Calculated properties

Ni(CH2CHCH2)Cp adsorbed on Ni/Si-terminated NiSi(111) precovered with 1.7 CH2CHCH2 per nm², 1.16 nm² cell / rev-vdW-DF2 / minimum adsorbate–surface Ni–Si distance 2.21 Å / minimum adsorbate–surface C–Si distance 1.94 Å / longest Ni-C bond length in the adsorbate 2.18 Å / length of the longest C-C bond within the adsorbed species 1.49 Å
Ni(CH2CHCH2)2 adsorbed on Si-terminated NiSi2(111) precovered with 7.8 H per nm², 1.15 nm² cell / rev-vdW-DF2 (remark: the layer rearranges into a higher form than its reference, and a lower one may exist) / minimum adsorbate–surface Ni–Si distance 2.29 Å / shortest bond between an Ni atom of the adsorbate and an Ni atom of the surface 2.61 Å / minimum adsorbate–surface C–Si distance 1.93 Å / longest Ni-C bond length in the adsorbate 2.21 Å / length of the longest C-C bond within the adsorbed species 1.50 Å